| formula | space group | method | V/N [Å^3/atom] |
|---|---|---|---|
| PbSnSSe | P21/m | HSE | 28 |
| Lu3Sc3Se4S4 | P-1 | MACE-MPA-0 (machine-learned potential) | 23 |